Calculated properties

Al₂SeO₆ (P321, No. 150)
functional: DFT-r2SCAN
mass density: 4.75 g/cm^3
ΔE vs. competing phases: 29 meV atom⁻¹
cohesion energy: 5.06 eV per atom

PbBi₄Nb₂O₁₁Te (Pmc2₁, No. 26)
functional: DFT-r2SCAN
shear modulus G: 37 GPa
Young's modulus (Y): 91 GPa

ZnBe₃Te₄ (I4̄2m, No. 121), carriers: holes
functional: PBEsol, with HSE06's band energies
percentage of hole resistivity due to acoustic phonon scattering (rounded to the nearest 5%): 10 %
hole density-of-states effective mass (HSE06 bands): 0.47 m0

scandium(III) sulfide (Fddd, No. 70)
functional: derived from AMSET without the carriers' screening of phonons (r2SCAN's bands fitted to HSE06's, with spin-orbit coupling), and from the phonons' Boltzmann equation (r2SCAN)
peak p-type ZT at 600 K with the lattice thermal conductivity scaled from 300 K: 0.14

GaAlS₃ (Cc, No. 9), temperature: 300, mass of: Ga, mass: 178.5
functional: Boltzmann equation in r2SCAN, with Ga's mass set to 178.5
r2SCAN Boltzmann-transport lattice thermal conductivity κ_lat at 300 K, averaged over x, y and z, with the mass of one element artificially changed: 7.80 W/mK
phonon thermal conductivity κph in the highest-κ direction at 300 K, from the Boltzmann equation with r2SCAN and a modified mass for one element: 10.70 W/mK
smallest principal component of the lattice thermal conductivity tensor at 300 K from the Boltzmann transport equation with r²SCAN and a modified mass for one element: 6.14 W/mK
ratio of maximum to minimum directional lattice thermal conductivity at 300 K from the Boltzmann transport equation with r2SCAN and an altered atomic mass for one element: 1.74
isotopically pure average lattice thermal conductivity at 300 K (r2SCAN, BTE, one element's mass changed): 7.94 W/mK
r²SCAN BTE mode-averaged phonon linewidth normalized by frequency at 300 K with mass substitution on one element: 1.04 %

CuMg2AlTe4 (I-4), wavelength: 355, thickness: 2000, diameter: 80, bias: 5, gap: HSE06, bands: semilocal
functional: HSE06, with r2SCAN's spin-orbit correction
calculated photodiode band gap: 2.41 eV

Sc₂GaS₄ (C2/m, No. 12)
functional: DFT-r2SCAN
average volume per atom: 23 A^3/atom

PbSnGeTe₃ (Cm, No. 8), temperature: 600, bands: hse06, carriers: holes, doping: 19
functional: r2SCAN's bands fitted to HSE06's (with spin-orbit coupling)
Eg of the adopted band structure in HSE06 with spin-orbit interaction: 0.40 eV

BiMgSiBO6 (P21/c)
functional: DFT-HSE06
average volume per atom: 10 A^3/atom

Ba₂Sc₂SnS₆ (P1̄, No. 2)
functional: DFT-HSE06
calculated VBM–CBM gap: 2.4 eV

Na₅CuSb₂ (Pmma, No. 51)
functional: HSE06+D3
E_form: -0.4 eV per atom

Mg₂Si₅O₁₂ (I222, No. 23)
functional: DFT-r2SCAN
high-frequency dielectric constant: 2.26
min ω_opt(Γ): 20 1/cm
top of the phonon spectrum at Γ with the LO–TO correction applied: 1202 1/cm

ErSiS (P3m1, No. 156)
functional: r2SCAN, for the best-conducting or the mean polarisation
remark: above a zero of ε1 at 2.12 eV that is too damped to count
energy ħω_pl of the lowest plasma resonance (highest-conductivity or mean polarisation): 18.47 eV

Li3CuO2F2 (C2/m)
functional: the Bethe-Salpeter equation (on r2SCAN's bands)
Eb^BSE (lowest singlet exciton): 1.736 eV
singlet–triplet energy gap ΔEST: 578.4 meV
polarization-maximized oscillator strength of the lowest bright excitonic transition: 0.4 per nm³
total oscillator strength f_tot of the first bright exciton: 0.13 per nm³
offset above S1 of the lowest singlet exciton that is not optically dark: 1012 meV
energy of the first bright exciton relative to the lowest singlet exciton: 1072 meV

Nb₂V (P3̄m1, No. 164)
functional: r2SCAN+D4
average volume per atom: 17 A^3/atom

rubidium hexafluoroplumbate (P3̄m1, No. 164), (101̄0) face
functional: DFT-r2SCAN
surface energy: 0.2 J/m2

Hg₂ZnTe₃ (Cmc2₁, No. 36)
functional: r2SCAN with the gap of HSE06, with independent particles
248 nm k value of the film: 1.44
refractive index n of the film at 248 nm: 2.08

CaScHf2Ni2CuSn2Sb2 (R3m), temperature: 300
functional: Boltzmann equation in PET-MAD, on a structure that the potential relaxed and DFT didn't
ratio of coherences' conductivity κC to total lattice thermal conductivity at 300 K (Boltzmann equation, machine-learned force field): 3.05 %
proportion of heat-carrying phonon scattering due to 4-phonon interactions at 300 K (Peierls-Boltzmann equation, machine-learning force field): 4.2 %
phonon mean-free-path at a normalised accumulated thermal conductivity of 0.5 at 300 K (Peierls–Boltzmann equation, ML interatomic potential): 38.5 nm
lattice thermal conductivity κa at 300 K (Boltzmann transport, ML potential): 5.02 W/mK
lattice thermal conductivity along the b axis at 300 K from the Boltzmann transport equation with a machine-learning potential: 5.02 W/mK
κL,c(300 K) from MLIP + phonon BTE: 2.03 W/mK

LiFe₂Ga₂RhO₈ (P4₃2₁2, No. 96)
functional: r2SCAN+U
E_form: -1.8 eV per atom

NaCaNb2O6 (Pmn21)
functional: DFT-r2SCAN
mass density: 4.78 g/cm^3
ΔE vs. competing phases: 5 meV atom⁻¹
cohesion energy: 6.24 eV per atom
electronic density of states at the Fermi level N(EF): 0.21 per eV per atom

PaOsSb (F4̄3m, No. 216)
functional: DFT-r2SCAN
incompressibility: 154 GPa

K₂Tl₄La₂SeS₅ (Pm, No. 6), spin-restricted
functional: r2SCAN+rVV10
mass density: 5.36 g/cm^3
cohesion energy: 4.10 eV per atom

CsInSb3As (Pnma)
functional: DFT-r2SCAN
mass density: 5.24 g/cm^3
ΔE vs. competing phases: -14 meV atom⁻¹
cohesion energy: 2.64 eV per atom

KTeO₃ (Fm3̄m, No. 225)
functional: DFT-r2SCAN
incompressibility: 148 GPa

Y2BiO (P4/nmm), (001) surface
functional: DFT-r2SCAN
work function Φ: 2.5 eV

Be2TeSe (I-42d)
functional: HSE06+D3
net magnetic moment μ: 0.0 Bohr magnetons per atom

GeSeS (Pnna), carriers: holes
functional: HSE06 with spin-orbit coupling where it matters, at 300 K
density of states effective mass of holes calculated with the HSE06 hybrid functional: 5.08 m0

TaNb (Pm3̄m, No. 221)
functional: DFT-r2SCAN
intermediate-to-maximum principal plasma frequency ratio: 1
fraction of incident solar radiation absorbed by a flat surface: 32 %
luminous transmittance in daylight (10 nm film): 34 %
plasmonic FOM (−Re ε/Im ε) at 633 nm: 0.30
reflectance at 633 nm: 50 %
variation of reflectance R with polarisation at 633 nm: 0 points

Mg₃Ta₂W₃Au₄ (P4/mmm, No. 123)
functional: DFT-r2SCAN
mass density: 14.26 g/cm^3
cohesion energy: 5.17 eV per atom
electronic density of states at the Fermi level N(EF): 0.39 per eV per atom

TmCuZnS₃ (R3m, No. 160), temperature: 300
functional: r2SCAN+rVV10
lattice contribution to the thermal conductivity at 300 K, maximized over direction (Boltzmann equation, r2SCAN functional): 8.48 W/mK
average LTC at 300 K excluding isotope scattering, from r2SCAN Boltzmann transport calculations: 7.65 W/mK
r2SCAN BTE 4ph share of heat-carrying phonon scattering at T = 300 K: 15.4 %
r2SCAN BTE mean free path Λ50 at 50% thermal conductivity accumulation at 300 K: 92.9 nm
κL along a at 300 K (BTE, r2SCAN): 8.48 W/mK
b-axis κl at T = 300 K obtained by solving the BTE with the r²SCAN functional: 8.48 W/mK

Li₆Mg₃CrGe₂O₁₂ (Pm, No. 6)
functional: r2SCAN+U
mass density: 3.24 g/cm^3
ΔE vs. competing phases: 27 meV atom⁻¹

Rb₂AgSbTe₄ (I4̄2m, No. 121)
functional: DFT-HSE06
average volume per atom: 38 A^3/atom